We ran PET-OMAD-S (machine-learned potential) on TaNbN2 (Fmmm, orthorhombic) and found that its isotropic shear modulus μ (Hill approximation) is 156.6 GPa, its Hill Young's modulus EH is 395.4 GPa, its highest Γ-point phonon frequency of the simulation cell is 720.9 1/cm, its isotropic Poisson ratio (VRH) is 0.263, its aggregate compressional wave velocity VP is 6.955 km/s and its shear sound speed (polycrystalline) is 3.946 km/s.